Simulation summary

Q: What does LDA on r2SCAN+rVV10 geometries give for a shorted capacitor of polar (Pca21) HfO2 (001) between W(110) electrodes (8 cation planes thick, bcc W strained to fit the film, abrupt single-domain model, polarization counted from cubic fluorite, with 1/2 H added for each outermost cation at its top interface, polarized away from the top interface) (remark: not checked against measurements; includes any change in the interface's reconstruction)?
A: The energy of hydrogenating the interface from its stoichiometric state, referenced to H2 at 0 K, uncorrected is -0.67 eV per H added.

Task: estimate the LDA on r2SCAN+rVV10 geometries result for a shorted capacitor of polar (Pca21) Hf0.5Zr0.5O2 (111) between Rh(111) electrodes (6 cation planes thick, ordered alloy, fcc Rh strained to fit the film, abrupt single-domain model, polarization counted from cubic fluorite, with 1/2 H added for each outermost cation at its top interface, polarized toward the top interface) (remark: not checked against measurements; includes any change in the interface's reconstruction).
Answer: energy of hydrogenating the interface from its stoichiometric state, referenced to H2 at 0 K, uncorrected -0.78 eV per H added